Formula	Space group	System	Method	Remark	Result
the Σ13 (510)[001] symmetric tilt grain boundary in fcc Ag	-	-	LAK + Landauer transport	the same calculation in r2SCAN missed its lab check	RA 0.114 fΩ m²; 1 − T̄ (T̄ = mean electron transmission probability) 8.96 %; conductance per area from the Landauer formula 0.7890 ×10¹⁵ S/m²
amorphous In-Ga-Zn oxide (In:Ga:Zn = 5:1:6)	-	O atom (bonded to 2 In, 1 Ga and 1 Zn; 2.94 Å from the defect) at interstitial H (charge +1; as a hydroxyl; nearest metals In at 2.5 Å, In at 2.6 Å, In at 2.7 Å, Ga at 2.7 Å and Zn at 3.0 Å)	LAK on r2SCAN geometries	such values missed their lab check; a learned potential made the glass; the sign means little, as η is near 1	¹⁷O NMR quadrupolar coupling parameter C_Q 2.61 MHz
a-In-Ga-O (cation ratio In:Ga = 2:1)	-	O atom (bonded to 3 In and 1 Ga; to 2 In and 1 Ga without the defect; 3.13 Å from the defect) at an O vacancy (charge 0; the missing O was bonded to 1 In and 2 Ga; nearest metals In at 1.5 Å, Ga at 1.9 Å, In at 3.2 Å, Ga at 3.2 Å and Ga at 3.4 Å)	LAK on r2SCAN geometries	such values missed their lab check; a learned potential made the glass; includes a lasting rearrangement of the glass	¹⁷O NMR quadrupolar coupling parameter C_Q 2.41 MHz
hexagonal TaB2 (tantalum boride)	P6/mmm	Ni hopping between interstitial positions	RPBE on r2SCAN geometries	not checked against measurements; a lower path may be missing	barrier to migration parallel to the (001) plane 3.12 eV; barrier to long-range 3D migration 3.16 eV; solution energy at the highest saddle point, relative to bulk Ni 7.15 eV; interstitial migration energy Em along a path that never takes a substitutional site 0.30 eV
the reaction cyclo[C(CH3)N(CH3)SiH2N(CH3)]* → cyclo[C(CH3)N(CH3)SiHN(CH3)]* + H* on Ni/Si-terminated NiSi(010) (axes b < a < c)	-	-	harmonic transition-state theory on rev-vdW-DF2	this method missed its lab check on barriers	lg(k_fwd/s⁻¹) at 200 °C 10.8; lg(k_fwd/s⁻¹) at 300 °C 11.3; lg(k_fwd/s⁻¹) at 400 °C 11.6; log10 of the backward rate constant in site⁻¹ s⁻¹ at 300 °C and unit coverages 8.4
a-Ga-Zn-O (cation ratio Ga:Zn = 5:1)	-	O atom (bonded to 1 Ga and 2 Zn; to 2 Ga and 2 Zn without the defect; 2.20 Å from the defect) at an O vacancy holding two H (charge 0; as two H on metals; the missing O was bonded to 2 Ga and 1 Zn; nearest metals Ga at 1.7 Å, Ga at 1.9 Å, Zn at 2.0 Å, Ga at 3.0 Å and Ga at 3.2 Å)	HSE06 on r2SCAN geometries	such values missed their lab check; a learned potential made the glass	¹⁷O NMR quadrupolar coupling parameter C_Q 4.52 MHz
TiSi2O6 (amorphous)	-	reaction Ti-O + NH3 → Ti-NH2 + H-O of one molecule with one Ti-O bond, single site chosen for a low-energy product: bond length 2.18 Å, Ti under attack bound to 6 O, departing O bound to 3 Ti with angles of 92° and 98° to that bond	rev-vdW-DF2 on r2SCAN+rVV10 geometries	the same calculation in r2SCAN+rVV10 missed its lab check on reaction energies; a learned potential made the glass; other bonds change too; the search is unsure in glasses with a metal	reaction energy ΔE referenced to the isolated molecule and the bare glass, negative if favorable -0.76 eV
a-Ga-Zn-O (cation ratio Ga:Zn = 2:1)	-	O atom (neighbours Ga at 1.87 Å (which has 3 O), Ga at 1.88 Å (5 O), Ga at 1.98 Å (5 O); 3.06 Å from the defect) at an O vacancy (charge 0; the missing O was bonded to 3 Ga; nearest metals Ga at 1.4 Å, Ga at 1.6 Å, Ga at 2.0 Å, Zn at 3.4 Å and Ga at 3.5 Å)	r2SCAN with half a core hole	such values missed their lab check; a learned potential made the glass	shift in the O K-edge absorption threshold with respect to the same atom without the defect -1.41 eV; ΔE_centroid (O K-edge XAS, relative to the same atom without the defect) -0.03 eV